Task: estimate the r2SCAN+rVV10 result for C₁₂H₈AgN₅O₃ (C2, monoclinic) (at a pressure of 3 GPa).
Answer: m_h* (harmonic average over directions) 3.809 mₑ

Task: estimate the r2SCAN result for Sc₃AsS₃ (Cm, monoclinic) (remark: doubtful).
Answer: m_h* (harmonic average over directions) 1.920 mₑ

Task: estimate the PBEsol result for InAlO₃ (R3c, rhombohedral) (biaxial ε_∥ = -1.5%, (0001) plane).
Answer: m_h* (harmonic average over directions) 2.178 mₑ, E(ε) − E(0) 6.834 meV per atom and average in-plane stress (σ_xx + σ_yy)/2 (tensile > 0) -7.283 GPa

Q: What does r2SCAN give for Li4ZrS4 (I-42m)?
A: The m_h* (harmonic average over directions) is 1.666 mₑ, the modulus of rigidity (Hill average) is 14.36 GPa, the modulus of elasticity (Hill average) is 36.45 GPa, the stiffness matrix element C11 is 59.14 GPa and the stiffness matrix element C12 is 12.89 GPa.

Q: What does HSE06 give for HfSn3S7Se (R3m) (remark: doubtful)?
A: The m_h* (harmonic average over directions) is 1.183 mₑ.

Q: What does r2SCAN+D3(BJ) give for Au2ClF3 (P-1)?
A: The m_h* (harmonic average over directions) is 1.289 mₑ.

Q: What does optB88-vdW give for Ga₂Al₄AsSb₅ (Pmm2, orthorhombic)?
A: The m_h* (harmonic average over directions) is 0.134 mₑ.

Task: estimate the r2SCAN result for Nb₂MoO₈ (Cmm2, orthorhombic) (at a pressure of 7.5 GPa) (remark: doubtful: the result may have an error that comes from the set-up or the analysis).
Answer: m_h* (harmonic average over directions) 2.386 mₑ

Q: What does r2SCAN give for Ag2Zn2AlGaSe6 (P1) (-4.5% uniaxial strain along [010])?
A: The m_h* (harmonic average over directions) is 0.847 mₑ, the E(ε) − E(0) is 9.415 meV per atom and the applied uniaxial stress (σ > 0 for tension) is -2.645 GPa.

Q: What does rMGGAC give for CdPb₃SSe₃ (Immm, orthorhombic) (Imm2 configuration, 42% heteroatomic pairs)?
A: The m_h* (harmonic average over directions) is 0.130 mₑ and the median photon energy of the optical transitions is 3.620 eV.

Task: estimate the TASK result for NaAgS (Cmme, orthorhombic) (remark: doubtful).
Answer: m_h* (harmonic average over directions) 0.932 mₑ

Q: What does r2SCAN+rVV10 give for C6H4N2Se (P21/c) (at 3 GPa) (remark: doubtful)?
A: The m_h* (harmonic average over directions) is 4.151 mₑ.

Task: estimate the AM05 result for Mg₃Y₂LuN₃O₃ (C2/m, monoclinic) (remark: doubtful).
Answer: m_h* (harmonic average over directions) 0.275 mₑ

Q: What does r2SCAN give for InAl₂As₃ (Imm2, orthorhombic) (+1% strain applied along the [001] axis)?
A: The m_h* (harmonic average over directions) is 0.225 mₑ, the E(ε) − E(0) is 0.545 meV per atom and the applied uniaxial stress (σ > 0 for tension) is 0.719 GPa.

Task: estimate the MVS result for Ge4S3Te (Amm2) (remark: doubtful: the gap is so narrow that the bands may be inverted).
Answer: m_h* (harmonic average over directions) 0.211 mₑ

Task: estimate the rev-vdW-DF2 result for chromium sulfide chloride (CrSCl) (Pmmn, orthorhombic) (biaxial ε_∥ = -1%, (001) plane).
Answer: m_h* (harmonic average over directions) 0.400 mₑ, highest spin moment of any atom 2.873 Bohr magnetons, E_MAE (easy axis > 0) -0.013 meV per atom, magnetocrystalline anisotropy energy density (positive for an easy axis) -0.107 MJ/m³, orbital moment m_orb of the most strongly magnetic element -0.020 Bohr magnetons and E(ε) − E(0) 1.967 meV per atom

Q: What does PBEsol give for Li₂BeSi (F4̄3m, cubic)?
A: The m_h* (harmonic average over directions) is 0.106 mₑ.

Q: What does rVV10 give for C₄H₆N₂Se₄ (P1̄, triclinic) (at a pressure of 1 GPa) (remark: doubtful)?
A: The m_h* (harmonic average over directions) is 1.416 mₑ.

Q: What does TASK give for P₄SeO₇ (P1̄, triclinic) (at a pressure of 6 GPa)?
A: The m_h* (harmonic average over directions) is 1.528 mₑ.

Q: What does PBEsol give for Ca₂VInAl₂S₈ (P4̄2m, tetragonal) (remark: doubtful: the gap is so narrow that the bands may be inverted)?
A: The m_h* (harmonic average over directions) is 1.171 mₑ.

Task: estimate the PBEsol result for TiSi₂O₆ (C2, monoclinic) (+3.6% axial strain along [010] at fixed cross-section).
Answer: m_h* (harmonic average over directions) 2.660 mₑ, E(ε) − E(0) 2.860 meV per atom and applied uniaxial stress (σ > 0 for tension) 1.756 GPa

Q: What does HSE06 give for C₆H₁₈Cr₂N₁₂ (R3̄, rhombohedral) (+1.6% strain applied along the [11̄00] axis) (remark: doubtful)?
A: The m_h* (harmonic average over directions) is 6.432 mₑ.

Task: estimate the r2SCAN+D4 result for C₄H₅BrN₂O (P1̄, triclinic) (at a pressure of 1 GPa).
Answer: m_h* (harmonic average over directions) 2.850 mₑ

Q: What does LDA give for hexaiodobenzene (C₆I₆) (biaxial ε_∥ = -1.5%, (001) plane)?
A: The m_h* (harmonic average over directions) is 1.627 mₑ.

Task: estimate the HSE06+D3(BJ) result for C₁₀F₄N₄S₄ (P2₁/c, monoclinic) (remark: doubtful).
Answer: m_h* (harmonic average over directions) 1.786 mₑ

Q: What does LDA give for Tl₂PbF₂I₄ (I4/mmm, tetragonal) (remark: doubtful: the gap is so narrow that the bands may be inverted)?
A: The m_h* (harmonic average over directions) is 0.935 mₑ.

Q: What does HSE06 give for BaGa₂In₂O₇ (R32, rhombohedral) (remark: doubtful)?
A: The m_h* (harmonic average over directions) is 6.451 mₑ.

Task: estimate the rVV10 result for C8H8N18O8 (P-1) (-1% biaxial strain in the (001) plane).
Answer: m_h* (harmonic average over directions) 4.991 mₑ, E(ε) − E(0) 0.264 meV per atom and average in-plane stress (σ_xx + σ_yy)/2 (tensile > 0) -0.407 GPa

Task: estimate the LDA result for GeFBr (P21/m) (on the lattice of SnFBr).
Answer: m_h* (harmonic average over directions) 0.892 mₑ

Q: What does MS2 give for orthorhombic distrontium germanide (Pnma, orthorhombic) (in the Sr₂Si lattice)?
A: The m_h* (harmonic average over directions) is 0.318 mₑ.

Task: estimate the r2SCAN result for Ag₂SnTe₃ (Cmc2₁, orthorhombic) (remark: doubtful: the gap is so narrow that the bands may be inverted).
Answer: m_h* (harmonic average over directions) 1.021 mₑ

Q: What does mBJ give for Sr4Zr3HfO12 (P4/mmm) (at 2 GPa)?
A: The m_h* (harmonic average over directions) is 1.536 mₑ.